First-principles data

aqueous-phase scission of the silicon–oxygen bond in Si(OH)3-OSi(OH)3 (a molecular model for SiO2) by the F⁻ ion, explicit solvation by 4 further H2O, 1 mol dm⁻³ etchant, by an associative mechanism by ωB97M-V/C-PCM//B3LYP-D4 (remark: this method missed its lab check) -> activation free energy at 25 °C (largest rise from the reactants or any earlier minimum) 54.5 kJ mol⁻¹, per-bond log10 TST rate (rate in s⁻¹) for 1 M etchant at T = 25 °C 3.2
GeH(SiH3)2-GeH3 + H2O2 reaction in water (Ge-Ge bond oxidation, SiGe cluster model), +3 explicit H2O, 1 M etchant, 1-step oxidation by ωB97M-V/SMD//B3LYP-D4 (remark: this method missed its lab check; B3LYP-D4 and ωB97M-V disagree, so the saddle may be misplaced; probably too high, as this functional overestimates saddles with a long O-O bond; ωB97M-V's barriers for Ge and SiGe are far above those from measured etch rates) -> activation free energy at 25 °C (largest rise from the reactants or any earlier minimum) 184.5 kJ mol⁻¹, per-bond log10 TST rate (rate in s⁻¹) for 1 M etchant at T = 25 °C -19.5, log10 of the dilute-limit bimolecular TST rate constant per bond in M⁻¹ s⁻¹ at 25 °C -19.5
Si-N hydrolysis of Si(OSiH3)2(OH)-NHSiH3 (SiON cluster model) by H2O(l), 3 additional explicit water molecules, pure water, associative mechanism by r²SCAN-D4/SMD//B3LYP-D4 (remark: this method missed its lab check; ωB97M-V's Si-N barriers are far below those from measured etch rates) -> activation free energy at 25 °C (largest rise from the reactants or any earlier minimum) 67.8 kJ mol⁻¹, decadic logarithm of the Eyring–Polanyi rate per bond in s⁻¹ at 25 °C in neat water 0.9
the aqueous oxidation of the Si-Si bond of Si(OH)3-SiH3 (a cluster model of silicon) by H2O2 with HCl, 3 further explicit waters, etchant at 1 mol/L, its parts already together, multistep oxidation by LC-ωPBE-D3(BJ)/SMD//B3LYP-D4 (remark: this method missed its lab check) -> activation free energy at 25 °C (largest rise from the reactants or any earlier minimum) 107.0 kJ mol⁻¹, log10 of the per-bond transition state theory rate in s⁻¹ at 25 °C with 1 M preformed etchant complex -6.0
aqueous-phase rupture of the Si–Ge linkage in SiH2(GeH3)-GeH3, a cluster mimicking SiGe, by OH⁻ in the presence of N(CH3)4⁺, extra explicit H2O: 3, etchant: 1 mol/L, preassociated, mechanism: associative by ωB97M-V/C-PCM//B3LYP-D4 (remark: this method missed its lab check; a structure keeps a stray imaginary mode; the vibrations don't confirm a saddle; ωB97M-V's barriers for Ge and SiGe are far above those from measured etch rates) -> activation free energy at 25 °C (largest rise from the reactants or any earlier minimum) 38.3 kJ mol⁻¹, log10 of the per-bond transition state theory rate in s⁻¹ at 25 °C with 1 M preformed etchant complex 6.1
aqueous-phase scission of the silicon–oxygen bond in SiF3-OSiH3 (a molecular model for SiO2) by the F⁻ ion, explicit solvation by 3 further H2O, 1 mol dm⁻³ etchant, by an associative mechanism by PBE0-D3(BJ)/SMD//B3LYP-D4 (remark: this method missed its lab check; rough, as its top isn't a saddle) -> activation free energy at 25 °C (largest rise from the reactants or any earlier minimum) 50.8 kJ mol⁻¹, per-bond log10 TST rate (rate in s⁻¹) for 1 M etchant at T = 25 °C 3.9
Al–O bond cleavage by NH3 in the aluminum silicate cluster model Al(OH)2(H2O)-OSi(OH)3 in aqueous solution, 3 extra explicit H2O, [etchant] = 1 M, incoming ligand coordinates to the metal first by ωB97M-V/C-PCM//B3LYP-D4 (remark: this method missed its lab check; the metal has fewer neighbors than in many solids, so may react far more easily than its film; the metal may hold too few waters; ωB97M-V's barriers on metals are below measured ones; forms with a further bridge, which can be much lower, were left out) -> activation free energy at 25 °C (largest rise from the reactants or any earlier minimum) 52.1 kJ mol⁻¹, per-bond log10 TST rate (rate in s⁻¹) for 1 M etchant at T = 25 °C 3.7
H3O⁺-assisted hydrolysis of SiF3–OSi(OH)3 (a cluster mimicking SiO2) at the Si–O bond in water, microsolvated by 3 extra waters, 1 mol/L etchant, associative route, not the most favorable path found by LC-ωPBE-D3(BJ)/SMD//B3LYP-D4 (remark: this method missed its lab check; probably too high, as the hydronium must stay beside the bond) -> activation free energy at 25 °C (largest rise from the reactants or any earlier minimum) 81.1 kJ mol⁻¹
the aqueous cleavage of the Si-Ge bond of SiH2(GeH3)-GeH3 (a cluster model of SiGe) by water (helped by F⁻), 3 further explicit waters, etchant at 1 mol/L, an alternative to the lowest path found, associative path by LC-ωPBE-D3(BJ)/SMD//B3LYP-D4 (remark: this method missed its lab check; rough, as a constrained structure stands in for a saddle; ωB97M-V's barriers for Ge and SiGe are far above those from measured etch rates) -> activation free energy at 25 °C (largest rise from the reactants or any earlier minimum) 112.8 kJ mol⁻¹
Ge–H oxidation reaction between Ge(OH)3-H and CH3C(O)OOH in water, alternative to the lowest reaction path found, via single-step oxidation, 3 extra explicit waters, c(etchant) = 1 mol/L by ωB97M-V/C-PCM//B3LYP-D4 (remark: this method missed its lab check; probably too high, as this functional overestimates saddles with a long O-O bond; ωB97M-V's barriers for Ge and SiGe are far above those from measured etch rates) -> activation free energy at 25 °C (largest rise from the reactants or any earlier minimum) 149.2 kJ mol⁻¹
the aqueous cleavage of the Ge-Cl bond of Ge(OH)3-Cl by OH⁻, 3 further explicit waters, etchant at 1 mol/L, an alternative to the lowest path found, associative path by DLPNO-CCSD(T)/CBS//B3LYP-D4 plus ωB97M-V/SMD solvation (remark: this method missed its lab check) -> activation free energy at 25 °C (largest rise from the reactants or any earlier minimum) 49.7 kJ mol⁻¹
Si-O bond breaking by liquid water in a cluster model of HSQ (SiH3-OSiH3), 3 additional explicit water molecules, pure water, associative mechanism by DLPNO-CCSD(T)/CBS//B3LYP-D4 plus ωB97M-V/SMD solvation (remark: this method missed its lab check) -> activation free energy at 25 °C (largest rise from the reactants or any earlier minimum) 101.7 kJ mol⁻¹, decadic logarithm of the Eyring–Polanyi rate per bond in s⁻¹ at 25 °C in neat water -5.0
In-N bond breaking by HF2⁻(aq) in InN modeled as an In(OH)2(H2O)-NHIn(OH)2(H2O) cluster, 3 extra explicit H2O, [etchant] = 1 M, incoming ligand coordinates to the metal first by r²SCAN-D4/SMD//B3LYP-D4 (remark: this method missed its lab check; the metal has fewer neighbors than in many solids, so may react far more easily than its film; the metal may hold too few waters; ωB97M-V's barriers on metals are below measured ones; forms with a further bridge, which can be much lower, were left out) -> activation free energy at 25 °C (largest rise from the reactants or any earlier minimum) 71.1 kJ mol⁻¹, per-bond log10 TST rate (rate in s⁻¹) for 1 M etchant at T = 25 °C 0.3
the aqueous cleavage of the Si-O bond of Si(OH)3-OGa(OH)2(H2O) (a cluster model of a silicate of Ga) by HF, 3 further explicit waters, etchant at 1 mol/L, associative path by ωB97M-V/C-PCM//B3LYP-D4 (remark: this method missed its lab check; the metal has fewer neighbors than in many solids, so may react far more easily than its film; the metal may hold too few waters; forms with a further bridge, which can be much lower, were left out) -> activation free energy at 25 °C (largest rise from the reactants or any earlier minimum) 45.7 kJ mol⁻¹, per-bond log10 TST rate (rate in s⁻¹) for 1 M etchant at T = 25 °C 4.8
aqueous-phase scission of the silicon–carbon bond in Si(NH2)3-CH2SiH3 (a molecular model for SiCN) by the F⁻ ion, explicit solvation by 3 further H2O, 1 mol dm⁻³ etchant, by an associative mechanism by ωB97M-V/SMD//B3LYP-D4 (remark: this method missed its lab check) -> activation free energy at 25 °C (largest rise from the reactants or any earlier minimum) 144.9 kJ mol⁻¹, per-bond log10 TST rate (rate in s⁻¹) for 1 M etchant at T = 25 °C -12.6, log10 of the dilute-limit bimolecular TST rate constant per bond in M⁻¹ s⁻¹ at 25 °C -12.6
H3O⁺-assisted hydrolysis of Si(CH3)3–NHSiH3 (a cluster mimicking SiCN) at the Si–N bond in water, explicit solvation by 3 further H2O, 1 mol dm⁻³ etchant, by an associative mechanism by PBE0-D3(BJ)/SMD//B3LYP-D4 (remark: this method missed its lab check; ωB97M-V's Si-N barriers are far below those from measured etch rates) -> activation free energy at 25 °C (largest rise from the reactants or any earlier minimum) 39.3 kJ mol⁻¹, per-bond log10 TST rate (rate in s⁻¹) for 1 M etchant at T = 25 °C 5.9
the aqueous cleavage of the Ga-O bond of GaF2(H2O)-OGa(OH)2(H2O) (a cluster model of Ga2O3) by H2O2 (keeping its O-O bond), 3 further explicit waters, etchant at 1 mol/L, a path on which the metal first binds the new group by PBE0-D3(BJ)/SMD//B3LYP-D4 (remark: this method missed its lab check; the metal has fewer neighbors than in many solids, so may react far more easily than its film; the metal may hold too few waters; ωB97M-V's barriers on metals are below measured ones; forms with a further bridge, which can be much lower, were left out) -> activation free energy at 25 °C (largest rise from the reactants or any earlier minimum) 50.0 kJ mol⁻¹, per-bond log10 TST rate (rate in s⁻¹) for 1 M etchant at T = 25 °C 4.0
H3PO4 attack on a Si(OH)3-OSi(OH)3 cluster representing SiO2 with Si–O bond rupture in aqueous medium, etchant conc. 1 M, 3 added explicit waters, 2nd alternate to the lowest path located, associative type by PBE0-D3(BJ)/SMD//B3LYP-D4 (remark: this method missed its lab check) -> activation free energy at 25 °C (largest rise from the reactants or any earlier minimum) 69.3 kJ mol⁻¹
aqueous-phase Si-O bond-breaking reaction between the HF2⁻ anion and Si(OH)3-OH, no further explicit waters, etchant at 1 mol/L, associative path by PBE0-D3(BJ)/SMD//B3LYP-D4 (remark: this method missed its lab check; with so few waters the separated reactants lie too high, so the etchant seems too reactive) -> activation free energy at 25 °C (largest rise from the reactants or any earlier minimum) 44.7 kJ mol⁻¹, per-bond log10 TST rate (rate in s⁻¹) for 1 M etchant at T = 25 °C 5.0
HF-induced Si–Si bond scission in the silicon model cluster SiH(SiH3)(OH)–SiH3 in the aqueous phase, microsolvated by 3 extra waters, 1 mol/L etchant, associative route, not the most favorable path found by PBE0-D3(BJ)/SMD//B3LYP-D4 (remark: this method missed its lab check) -> activation free energy at 25 °C (largest rise from the reactants or any earlier minimum) 90.7 kJ mol⁻¹
aqueous cleavage of the Si-Si bond of SiH(OH)-SiH2 in the ring SiH(OH)(SiH2)4 (a cluster model of amorphous silicon) by F⁻, explicit solvation by 3 further H2O, 1 mol dm⁻³ etchant, by an associative mechanism by LC-ωPBE-D3(BJ)/SMD//B3LYP-D4 (remark: this method missed its lab check) -> activation free energy at 25 °C (largest rise from the reactants or any earlier minimum) 61.7 kJ mol⁻¹, per-bond log10 TST rate (rate in s⁻¹) for 1 M etchant at T = 25 °C 2.0
Si–H bond-breaking reaction of the model silicon cluster Si(SiH3)2F-H with OH⁻ in water, explicit solvation by 3 further H2O, 1 mol dm⁻³ etchant, by an associative mechanism by DLPNO-CCSD(T)/CBS//B3LYP-D4 plus ωB97M-V/SMD solvation (remark: this method missed its lab check) -> activation free energy at 25 °C (largest rise from the reactants or any earlier minimum) 53.7 kJ mol⁻¹, per-bond log10 TST rate (rate in s⁻¹) for 1 M etchant at T = 25 °C 3.4
aqueous cleavage of the Si-O bond of Si(OH)2F-OSi(OH)3 (a cluster model of SiO2) by water (helped by NH4⁺), explicit solvation by 3 further H2O, 1 mol dm⁻³ etchant, by an associative mechanism by ωB97M-V/C-PCM//B3LYP-D4 (remark: this method missed its lab check) -> activation free energy at 25 °C (largest rise from the reactants or any earlier minimum) 67.1 kJ mol⁻¹, per-bond log10 TST rate (rate in s⁻¹) for 1 M etchant at T = 25 °C 1.0
aqueous oxidation of the Si-C bond of Si(OSiH3)3-CH3 (a cluster model of a low-k organosilicate) by H2O2 with F⁻, 3 more explicit waters, c(etchant) = 1 mol/L, etchant preassembled, oxidation in multiple steps by ωB97M-V/C-PCM//B3LYP-D4 (remark: this method missed its lab check) -> activation free energy at 25 °C (largest rise from the reactants or any earlier minimum) 161.0 kJ mol⁻¹, log10 of the per-bond transition state theory rate in s⁻¹ at 25 °C with 1 M preformed etchant complex -15.4